First-principles data

transition-state theory on HSE06-D3(BJ)//r²SCAN+rVV10 gives H2 adsorbed on a full inhibitor layer of bis(dimethylamino)dimethylsilane (bound by SiMe2(NMe2)2 + H* → SiC4H12N* + C2H7N; 2.8 per nm²) on wz-CoO(0001) with 5.7 bridging OH nm⁻², as a model of the native oxide on cobalt (1.40 nm² cell, gas at 10 Pa) (remark: r2SCAN+rVV10 missed its lab check on layers' densities and losses) a log₁₀ of the equilibrium fractional surface coverage of the undissociated molecule at 250 °C, reactions excluded of -6.6. transition-state theory on optB88-vdW//r²SCAN+rVV10 gives dicarbonyl(cyclopentadienyl)cobalt adsorbed on a full inhibitor layer of (dimethylamino)trimethylsilane (bound by SiMe3(NMe2) → SiC5H14N* + ½ H2; 2.0 per nm²), less one molecule per cell, on bare Co(0001) (1.47 nm² cell, gas at 10 Pa) (remark: not checked against measurements; with estimated vibrations) a log₁₀ of the equilibrium fractional surface coverage of the undissociated molecule at 250 °C, reactions excluded of 0.0. transition-state theory on r²SCAN+rVV10 predicts that bis(ethylcyclopentadienyl)ruthenium adsorbed on a full inhibitor layer of (dimethylamino)trimethylsilane (bound by SiMe3(NMe2) + H* → SiC3H9* + C2H7N; 2.3 per nm²) on hydroxylated rutile SnO2(110), with 4.7 terminal OH and 4.7 bridging OH per nm² (1.29 nm² cell, gas at 10 Pa) (remark: not checked against measurements; sensitive to the slab's thickness; with estimated vibrations) has a log₁₀ of the equilibrium fractional surface coverage of the undissociated molecule at 250 °C, reactions excluded of -10.2. transition-state theory on ωB97M-V//r²SCAN+rVV10 predicts that ZrCl4 adsorbed on a full inhibitor layer of aniline (bound by aniline + OH* → C6H6N* + H2O; 4.2 per nm²), less one molecule per cell, on a-HfO2 with an OH site density of 6.7 sites/nm² (1.19 nm² cell, gas at 10 Pa) (remark: not checked against measurements; one patch of a glass that a learned potential made; with estimated vibrations) has a log₁₀ of the equilibrium fractional surface coverage of the undissociated molecule at 250 °C, reactions excluded of 0.0. transition-state theory on rev-vdW-DF2//r²SCAN+rVV10 predicts that dicobalt hexacarbonyl tert-butylacetylene adsorbed on a full inhibitor layer of aniline (bound by aniline → C6H6N* + ½ H2; 1.9 per nm²), less one molecule per cell, on pristine Ru(0001) (1.57 nm² cell, gas at 10 Pa) (remark: not checked against measurements; with estimated vibrations) has a log₁₀ of the equilibrium fractional surface coverage of the undissociated molecule at 250 °C, reactions excluded of 0.0. transition-state theory on optB88-vdW//r²SCAN+rVV10 gives tricarbonyl(trimethylenemethane)ruthenium adsorbed on a full inhibitor layer of dichlorodimethylsilane (bound by SiMe2Cl2 → SiC2H6Cl* + Cl*; 1.7 per nm²), less one molecule per cell, on bare TiN(100) surface (1.78 nm² cell, gas at 10 Pa) (remark: not checked against measurements; its electronic state is in doubt; with estimated vibrations) a log₁₀ of the equilibrium fractional surface coverage of the undissociated molecule at 250 °C, reactions excluded of -3.9. transition-state theory on optB88-vdW//r²SCAN+rVV10 gives tetrakis(dimethylamido)hafnium adsorbed on clean c-TaN(100), distorted (1.54 nm² cell, gas at 10 Pa) (remark: not checked against measurements; a structure isn't fully relaxed; includes a rearrangement of the surface; its electronic state is in doubt; the ideal slab's distortion is peculiar to this cell) a log₁₀ of the equilibrium fractional surface coverage of the undissociated molecule at 250 °C, reactions excluded of 0.0. transition-state theory on rev-vdW-DF2//r²SCAN+rVV10 predicts that bis(cyclopentadienyl)dimethylhafnium adsorbed on a full inhibitor layer of acetylacetone (enol) (bound by Hacac → C5H7O2* + ½ H2; 2.7 per nm²), less one molecule per cell, on bare Cu(111) (1.48 nm² cell, gas at 10 Pa) (remark: not checked against measurements; with estimated vibrations) has a log₁₀ of the equilibrium fractional surface coverage of the undissociated molecule at 250 °C, reactions excluded of -6.9. transition-state theory on HSE06-D3(BJ)//r²SCAN+rVV10 predicts that bis(ethylcyclopentadienyl)ruthenium adsorbed on a full inhibitor layer of (dimethylamino)trimethylsilane (bound by SiMe3(NMe2) + H* → SiC3H9* + C2H7N; 2.5 per nm²) on amorphous Si2N2O with 1.7 NH2, 3.4 OH and 3.4 NH per nm² (1.18 nm² cell, gas at 10 Pa) (remark: not checked against measurements; one patch of a glass that a learned potential made; the slab has a lower form; with estimated vibrations) has a log₁₀ of the equilibrium fractional surface coverage of the undissociated molecule at 250 °C, reactions excluded of -8.4. transition-state theory on HSE06-D3(BJ)//r²SCAN+rVV10 gives MoF6 adsorbed on β-Si3N4(0001) surface with 6.0 Cl atoms and 6.0 NH groups per nm² (1.50 nm² cell, gas at 10 Pa) (remark: not checked against measurements) a log₁₀ of the equilibrium fractional surface coverage of the undissociated molecule at 250 °C, reactions excluded of -9.3. transition-state theory on optB88-vdW//r²SCAN+rVV10 predicts that tris(tert-butoxy)(hydroxy)silane adsorbed on a full inhibitor layer of aniline (bound by aniline → C6H6N* + ½ H2; 2.6 per nm²) on pristine Mo(110) (1.54 nm² cell, gas at 10 Pa) (remark: not checked against measurements; with estimated vibrations) has a log₁₀ of the equilibrium fractional surface coverage of the undissociated molecule at 250 °C, reactions excluded of -5.3. transition-state theory on rev-vdW-DF2//r²SCAN+rVV10 gives (cyclopentadienyl)tris(dimethylamido)hafnium adsorbed on a full inhibitor layer of (dimethylamino)dimethyl(octyl)silane (bound by SiMe2(nOct)(NMe2) → SiC11H26N* + CH3*; 1.3 per nm²), less one molecule per cell, on pristine W(110) (1.48 nm² cell, gas at 10 Pa) (remark: not checked against measurements; the inhibitors move aside, over an unknown barrier; with estimated vibrations) a log₁₀ of the equilibrium fractional surface coverage of the undissociated molecule at 250 °C, reactions excluded of -1.9.